the cadmium chloride CdCl2 [P-3m1, #164] was studied in PBE+D3(BJ), where its ΔHf equals -1.2 eV atom⁻¹. Experimentally, CdCl2 (C19, R-3m) has a formation enthalpy of -391.5 kJ/mol (298.15 K).

BaZrTe3 [Pnma] was studied in DFT-PBEsol, where its ΔHf equals -1.2 eV atom⁻¹.

Au3In2Ag intermetallic [C2/m, #12] was studied in PET-OMAD-S (machine-learned potential) (remark: doubtful: it relaxed to a cell whose proportions differ from the given one's by over 8%), where its ΔHf equals -0.1 eV atom⁻¹.

the molybdenum tungsten oxide MoWO5 [Amm2, #38] was studied in DFT (LDA), where its ΔHf equals -2.4 eV atom⁻¹.

Within DFT-PBE, Sr2FeNbO6 [P4/mmm] is found to have a ΔHf of -2.5 eV atom⁻¹.

Within DFT-r2SCAN, Ag2Cu3NiSn2 intermetallic [Pm, #6] (remark: doubtful: it includes the strain energy of another functional's geometry) is found to have a ΔHf of 0.1 eV atom⁻¹.

GeHfO8Si2 [Immm, #71] was studied in MACE-MPA-0 (machine-learned potential), where its ΔHf equals -2.7 eV atom⁻¹.

Within SevenNet-0 (machine-learned potential), AsBiCu4Li2O8 [P4mm, #99] is found to have a ΔHf of -1.1 eV atom⁻¹.

Within DFT (LDA), the gallium indium aluminum nitride GaInAlN3 [Imm2, #44] (remark: doubtful: it includes the strain energy of another functional's geometry) is found to have a ΔHf of -0.5 eV atom⁻¹.

Within rev-vdW-DF2, the magnesium tin oxide MgSn3O4 [I4mm, #107] is found to have a ΔHf of -1.7 eV atom⁻¹.

PbTi2SiO8 [P3m1] was studied in DFT-PBE (remark: doubtful: it includes the strain energy of another functional's geometry), where its ΔHf equals -2.3 eV atom⁻¹.

Cs2RbGe3I9 [P-3m1] was studied in DFT-PBE, where its ΔHf equals -0.9 eV atom⁻¹.

Within revPBE, T2-Al2C2Mg [P-3m1, #164] is found to have a ΔHf of -0.1 eV atom⁻¹.

Within PET-OMat-S (machine-learned potential), the molybdenum tantalum sulfide MoTaS4 [P-6m2, #187] (remark: doubtful: it includes the strain energy of another functional's geometry) is found to have a ΔHf of -0.9 eV atom⁻¹.

the calcium titanium niobium oxide Ca2TiNbO6 [P4/mmm, #123] was studied in DFT-PBEsol, where its ΔHf equals -3.1 eV atom⁻¹.

Within DFT-PBEsol, Sn3Ge3N8 [R3] is found to have a ΔHf of 0.1 eV atom⁻¹.

BiS3Sb [C2/m, #12] was studied in MACE-MPA-0 (machine-learned potential) (remark: doubtful: it includes the strain energy of another functional's geometry), where its ΔHf equals -0.2 eV atom⁻¹.

the zirconium tin sulfide ZrSn3S8 [Pm, #6] was studied in DFT-r2SCAN (remark: doubtful: it includes the strain energy of another functional's geometry), where its ΔHf equals -0.8 eV atom⁻¹.

Within DFT-PBE, Cr6Co16Si7 [I4/mmm] is found to have a ΔHf of -0.2 eV atom⁻¹.

the barium nickel silver oxide Ba2Ni3AgO6 [Fmmm, #69] was studied in PBE+U, where its ΔHf equals -1.5 eV atom⁻¹.

Within DFT-PBE, LuMn2NiGa2 intermetallic [P-62m, #189] is found to have a ΔHf of -0.3 eV atom⁻¹.

GeIr4Si3 [Pmc21, #26] was studied in SevenNet-0 (machine-learned potential), where its ΔHf equals -0.6 eV atom⁻¹.

the tin silicide Sn3Si2 [R3m, #160] was studied in DFT-r2SCAN (remark: doubtful: it includes the strain energy of another functional's geometry), where its ΔHf equals 0.1 eV atom⁻¹.

AgF2H [R-3m, #166] was studied in r²SCAN+D4, where its ΔHf equals -1.4 eV atom⁻¹.

Within PET-OMat-S (machine-learned potential), Co2Ag [I4/mcm] is found to have a ΔHf of 0.8 eV atom⁻¹.

MnFe2Ni9 intermetallic [P4/mmm, #123] was studied in DFT-PBEsol (remark: doubtful: it includes the strain energy of another functional's geometry), where its ΔHf equals -0.1 eV atom⁻¹.

PbCdSSe [Pmm2] was studied in DFT-PBEsol, where its ΔHf equals -0.4 eV atom⁻¹.

Within DFT-PBE, the tantalum niobium nitride Ta2NbN3 [P-6, #174] (remark: doubtful: it includes the strain energy of another functional's geometry) is found to have a ΔHf of -1.2 eV atom⁻¹.

Within DFT (LDA), Mn2Ir3Ni3 intermetallic [P4mm, #99] (remark: doubtful: it includes the strain energy of another functional's geometry) is found to have a ΔHf of 0.0 eV atom⁻¹.

GeS4Sb2 [I-4m2, #119] was studied in DFT-PBEsol, where its ΔHf equals -0.2 eV atom⁻¹.

BiF2O2V [C2/c, #15] was studied in PBE+U, where its ΔHf equals -2.5 eV atom⁻¹.

Ni3Ru4 intermetallic [I4/mmm, #139] was studied in SCAN (remark: doubtful: it includes the strain energy of another functional's geometry), where its ΔHf equals 0.2 eV atom⁻¹.